Calculations on the (11-20) surface of Ni2SnSb (P-6m2) (5.9 Å film) with vdW-DF yield a near-Fermi-level density of states (DOS, window half-width ≈ 0.2 eV) of 0.547 states/eV per atom.
With DFT (r2SCAN), we obtain for the (0001) surface plane of Mg-Ru-Sn compound Mg2RuSn (P6_3/mmc) (film thickness 8.6 Å) a near-Fermi-level density of states (DOS, window half-width ≈ 0.2 eV) of 0.577 states/eV per atom.
Calculations on the nickel antimonide Ni3Sb (Pm-3m) with TM yield a near-Fermi-level density of states (DOS, window half-width ≈ 0.2 eV) of 0.894 states/eV per atom and a mean Fermi speed of 2.700 10⁵ m/s.
With DFT (LDA), we obtain for the vanadium boride VB3 (R-3m) a near-Fermi-level density of states (DOS, window half-width ≈ 0.2 eV) of 0.168 states/eV per atom.
With DFT (r2SCAN), we obtain for the Zr-Rh-Pd-Al compound Zr3RhPd2Al3 (P-62m) a near-Fermi-level density of states (DOS, window half-width ≈ 0.2 eV) of 0.573 states/eV per atom.
With hybrid DFT (HSE06), we obtain for TiRhCu (I4mm) a near-Fermi-level density of states (DOS, window half-width ≈ 0.2 eV) of 0.202 states/eV per atom and a mean Fermi speed of 4.526 10⁵ m/s.
With v2-sregTM, we obtain for the Nb-Cu compound Nb2Cu (I4/mcm) a near-Fermi-level density of states (DOS, window half-width ≈ 0.2 eV) of 0.888 states/eV per atom.
Calculations on the (010) surface plane of hafnium niobium tungsten carbide Hf2NbWC4 (C2/m) (film thickness 7.9 Å) with r²SCAN+SOC yield a near-Fermi-level density of states (DOS, window half-width ≈ 0.2 eV) of 0.362 states/eV per atom.
Calculations on the (100) surface plane of Nb2CN (Imm2) (film thickness 7.4 Å) with DFT (r2SCAN) yield a near-Fermi-level density of states (DOS, window half-width ≈ 0.2 eV) of 0.649 states/eV per atom.
Calculations on the (0001) surface plane of scandium nickel silicide Sc2Ni6Si (P-3m1) (film thickness 21.2 Å) with DFT (LDA) yield a near-Fermi-level density of states (DOS, window half-width ≈ 0.2 eV) of 0.511 states/eV per atom.
With r²SCAN+D3(BJ), we obtain for the (10-10) surface of Ti6Bi2P (P-62m) (12.5 Å film) a near-Fermi-level density of states (DOS, window half-width ≈ 0.2 eV) of 0.801 states/eV per atom.
With DFT (PBEsol), we obtain for TiPdAu (I4mm) a near-Fermi-level density of states (DOS, window half-width ≈ 0.2 eV) of 0.518 states/eV per atom, a mean Fermi speed of 3.625 10⁵ m/s, a Hill-averaged shear modulus G_H of 51.66 GPa, a VRH-averaged elastic modulus E of 141.8 GPa, a second-order elastic constant C11 of 210.0 GPa and a second-order elastic constant C12 of 194.1 GPa.
With r²SCAN+D3(BJ), we obtain for the (10-10) surface plane of hafnium iridium aluminum silicide Hf3IrAl3Si2 (P-62m) (film thickness 22.7 Å) a near-Fermi-level density of states (DOS, window half-width ≈ 0.2 eV) of 0.518 states/eV per atom.
With DFT (PBEsol), we obtain for the (11-20) surface plane of Ir-Rh compound Ir7Rh2 (P-31m) (film thickness 7.0 Å) (remark: doubtful) a near-Fermi-level density of states (DOS, window half-width ≈ 0.2 eV) of 1.376 states/eV per atom.
Calculations on the (10-10) surface plane of scandium manganese aluminum silicide Sc3MnAl3Si2 (P-62m) (film thickness 5.7 Å) with DFT (r2SCAN) (remark: not the ground state) yield a near-Fermi-level density of states (DOS, window half-width ≈ 0.2 eV) of 0.470 states/eV per atom, a spin polarization near E_F of -30.60 % and a maximum spin magnetic moment on a single atom of 3.203 μ_B.
Calculations on Sc2Pd2Ga (Immm) with BEEF-vdW yield a near-Fermi-level density of states (DOS, window half-width ≈ 0.2 eV) of 0.709 states/eV per atom.